First-principles data

Compound; Space group; Case; Functional; Remark; Result
TiSi; Pnma, orthorhombic; point defect Co(Ti); PBEsol; "not checked against measurements; it's magnetic in only some functionals"; "defect formation energy relative to the lowest-energy Co site at the Ti-rich limit where a native defect becomes spontaneous 3.94 eV; defect formation energy relative to the lowest-energy Co site at the Si-rich limit where a native defect becomes spontaneous 0.00 eV; formation energy relative to the most stable Co site, at the midpoint of the chemical potential range 0.61 eV"
Al3Zr; I4/mmm; Co on Zr's site, D023 structure; RPBE; "not checked against measurements; it's magnetic in only some functionals"; "defect formation energy relative to the lowest-energy Co site at the Al-rich limit where a native defect becomes spontaneous 0.00 eV; defect formation energy relative to the lowest-energy Co site at the Zr-rich limit where a native defect becomes spontaneous 2.33 eV; formation energy relative to the most stable Co site, at the midpoint of the chemical potential range 0.70 eV"
Al3Nb; I4/mmm; Co on Nb's site, D022 structure; PBEsol; not checked against measurements; "defect formation energy relative to the lowest-energy Co site at the Al-rich limit where a native defect becomes spontaneous 0.00 eV; defect formation energy relative to the lowest-energy Co site at the Nb-rich limit where a native defect becomes spontaneous 1.75 eV; formation energy relative to the most stable Co site, at the midpoint of the chemical potential range 0.00 eV"
CuAl; C2/m; Co on Al's site, the 4i Al site whose nearest neighbor is Cu at 2.43 Å, cell with β = 125°; r2SCAN; not checked against measurements; "defect formation energy relative to the lowest-energy Co site at the Cu-rich limit where a native defect becomes spontaneous 1.24 eV; defect formation energy relative to the lowest-energy Co site at the Al-rich limit where a native defect becomes spontaneous 2.15 eV; formation energy relative to the most stable Co site, at the midpoint of the chemical potential range 1.69 eV"
NbSi2; P6_222, hexagonal; point defect Co(Si); PBEsol; not checked against measurements; "defect formation energy relative to the lowest-energy Co site at the Nb-rich limit where a native defect becomes spontaneous 0.00 eV; defect formation energy relative to the lowest-energy Co site at the Si-rich limit where a native defect becomes spontaneous 3.87 eV; formation energy relative to the most stable Co site, at the midpoint of the chemical potential range 0.60 eV"